With HSE, we obtain for arsenic on the selenium site (As_Se) (next to 6 Sn) in trigonal Pb2Sn4S3Se3 (P-3m1, No. 164) (site fraction 1/9) a calculated gap between filled and empty levels of 0.000 eV.
With r²SCAN, we obtain for a (10-10)-oriented surface of hexagonal Hf3Ti3GeSi2 (P-62m, No. 189) (thickness t = 6.0 Å) a mean distance to the nearest neighbour of 2.647 Å, a distance between the film's outermost nuclei of 4.645 Å and a shortest distance between two atoms of 2.577 Å.
Calculations on a (11-20)-cut slab of MgZn2P2 (~8 Å thick, indexed on the ordered crystal's axes, outermost Zn replaced by Be) with r²SCAN yield an ionization potential of 5.1 eV.
Calculations on Sr3LaIn4 (P4/mmm) with HSE yield a calculated band gap of 0.0 eV.
Calculations on a neutral copper monovacancy (V_Cu) (site 2 of 3) in orthorhombic PdCu5Zn6 (Cmmm, No. 65) (36-atom supercell) with DFT-LDA yield a density of states within about 0.4 eV of the Fermi level of 0.287 states/eV per atom.
With GGA-PBEsol, we obtain for monoclinic Pt2Ni5 (C2/m, No. 12) a shortest distance between two atoms of 2.438 Å.
With MS-B86bl, we obtain for orthorhombic Y2Pd4GaSn3 (C222, No. 21) a density of states within about 0.4 eV of the Fermi level of 0.493 states/eV per atom.
With vdW-DF-cx, we obtain for a neutral aluminum monovacancy (V_Al) (6-fold site) in monoclinic Co2AgCu2Al5 (Cm, No. 8) (30-atom supercell) (remark: doubtful: the average over energy may be far from the value at the Fermi level itself, and can even change the other way) a density of states within about 0.4 eV of the Fermi level of 0.475 states/eV per atom.